DFT results

crystal, symmetry, lab value, method, result
Mn2Ni2GeAs, P-4m2, -, DFT (r2SCAN), crystallographic density D_x 7.13 g cm⁻³; decomposition energy ΔE_d (compound minus competing phases) 30 meV/atom; crystal binding energy relative to isolated atoms 4.09 eV/atom; density of states at the Fermi level 0.38 per eV per atom
Mn2FeCo2Ge, P-3m1, -, DFT (r2SCAN), crystallographic density D_x 8.49 g cm⁻³; crystal binding energy relative to isolated atoms 4.18 eV/atom; density of states at the Fermi level 0.316 per eV per atom
tetragonal scandium iron rhodium boride Sc₂FeRh₅B₂, P4/mbm, -, DFT-PBE, crystallographic density D_x 8.52 g cm⁻³; decomposition energy ΔE_d (compound minus competing phases) -7 meV/atom; crystal binding energy relative to isolated atoms 6.15 eV/atom; density of states at the Fermi level 0.46 per eV per atom
trigonal potassium sulfate (K₂SO₄), P-3m1, "K2SO4 (arcanite, Pnma): density 2.66 g/cm³", r2SCAN+rVV10, crystallographic density D_x 2.66 g cm⁻³; decomposition energy ΔE_d (compound minus competing phases) 32 meV/atom; crystal binding energy relative to isolated atoms 4.40 eV/atom